WC run on rhombohedral LiNiF₃ (space group R3̄, No. 148) finished: calculated widest gap near the Fermi level = 1.545 eV, calculated gap between filled and empty levels = 1.545 eV
DD-PBE0 run on monoclinic AuBiOSe (space group P2₁, No. 4) finished: calculated widest gap near the Fermi level = 1.301 eV, calculated gap between filled and empty levels = 1.301 eV
DD-r2SCANH run on orthorhombic Cs₂AuSb (space group Cmcm, No. 63), neutral Sb on the Au site (SbAu), 32 atoms per supercell finished: calculated widest gap near the Fermi level = 1.431 eV, calculated gap between filled and empty levels = 1.431 eV
LDA run on Cu2CdSiS4 (space group Pmn21) finished: calculated widest gap near the Fermi level = 0.829 eV, calculated gap between filled and empty levels = 0.829 eV [expt.: band gap 2.45 eV (wurtz-stannite, 300 K, indirect)]